DFT results

| crystal | space group | method | optical anisotropy Δn | refractive index | experimental value |
|---|---|---|---|---|---|
| Mg4ZnSe5 | Cmc21 | HSEsol, of the electrons alone, at long wavelengths | 0.028 | 2.146 | - |
| ErAgW2O8 | C2/m | HSE06, of the electrons alone, at long wavelengths | 0.094 | 2.036 | - |
| WSb14O24 | P1 | r²SCANh, of the electrons alone, at long wavelengths | 0.054 | 1.960 | - |
| InGeTe3 | R-3 | r²SCAN, of the electrons alone, at long wavelengths | 0.910 | 3.274 | - |
| BeCdSn2P4 | I-4 | r²SCANh, of the electrons alone, at long wavelengths | 0.017 | 3.099 | - |
| MgGaF5 | C2/c | r²SCAN0, of the electrons alone, at long wavelengths | 0.012 | 1.401 | - |
| double perovskite Gd2ZnTiO6 | - | HSE06, on the structure from r²SCAN+U, of the electrons alone, at long wavelengths | 0.043 | 2.148 | - |
| Zn3Mo2O8(TeO3) | C2/m | r²SCAN+U, of the electrons alone, at long wavelengths | 0.089 | 2.082 | - |
| BiGaTeO6 | P312 | r²SCAN, of the electrons alone, at long wavelengths | 0.014 | 2.158 | - |
| γ-dicalcium silicate | - | r²SCAN, of the electrons alone, at long wavelengths | 0.018 | 1.680 | size of the birefringence 0.012 (γ), refractive index 1.646 (γ, middle principal value, clinker mineral) |
| Sr3CaO4 | Pm-3m | r²SCAN, of the electrons alone, at long wavelengths | 0.000 | 1.878 | - |
| pyrochlore Bi2Sn2O7 | Fd-3m | HSE06, of the electrons alone, at long wavelengths | 0.000 | 2.256 | - |
| zircon-type lutetium phosphate | I41/amd | r²SCAN, of the electrons alone, at long wavelengths | 0.095 | 1.779 | refractive index 1.855 (at 589 nm, along c) |
| BaErAl3SiO3N4 | P63mc | r²SCANh, of the electrons alone, at long wavelengths | 0.068 | 2.005 | - |
| Al17O21N3 | P1 | r²SCANh, of the electrons alone, at long wavelengths | 0.014 | 1.763 | - |
| aluminum arsenite (AlAsO3) | Pnma | PBE0, of the electrons alone, at long wavelengths | 0.137 | 2.104 | - |
| Al2GeTe | I-42d | HSEsol, of the electrons alone, at long wavelengths | 0.024 | 3.143 | - |
| chalcopyrite AgGaS2 | I-42d | HSEsol, of the electrons alone, at long wavelengths | 0.049 | 2.434 | size of the birefringence 0.053 (single crystal, negative (ne < no)), refractive index 2.32 (chalcopyrite) |
| beta-germanium diselenide | P21/c | r²SCAN, of the electrons alone, at long wavelengths | 0.363 | 2.391 | GeSe2 (phase not stated): refractive index 3.32 (at 589 nm, greatest principal value) |
| garnet-type Ca3Zn3Te2O12 | - | r²SCANh, of the electrons alone, at long wavelengths | 0.000 | 1.856 | - |
| monoclinic Y2MoO6 | - | HSE06, of the electrons alone, at long wavelengths | 0.068 | 2.014 | - |
| HfMoO4 | Cmmm | HSE06, on the structure from r²SCAN+U, of the electrons alone, at long wavelengths | 0.362 | 2.308 | - |
| strontium metaphosphate (SrP2O6) | P21/c | r²SCAN0, of the electrons alone, at long wavelengths | 0.019 | 1.542 | SrP2O6 (amorphous): refractive index 1.5614 (at 546 nm, metaphosphate glass) |
| AgZn2InTe4 | I-42m | r²SCAN, of the electrons alone, at long wavelengths | 0.015 | 2.949 | - |